Simulation summary

## amorphous InGaZnO4, O atom (bonded to 1 In and 3 Zn; 3.57 Å from the defect) at interstitial H (charge -1; as a hydroxyl; nearest metals Zn at 2.4 Å, Zn at 2.5 Å, Zn at 2.6 Å, In at 2.6 Å and Ga at 2.8 Å)
r2SCAN meta-GGA results
remark: not checked against measurements; a learned potential made the glass; it may ionize in a larger cell; metals trap two of the electrons, and in HSE06 such forms are almost never as stable as charge +1; without the cell's charged background, about 0.2 eV higher per unit of positive charge; with the core hole its sign may differ
initial-state O 1s core-level binding energy shift relative to the O average in the defect-free film: -0.03 eV
initial-state contribution to the O 1s binding energy shift, referenced to the same atom with no defect present: 0.09 eV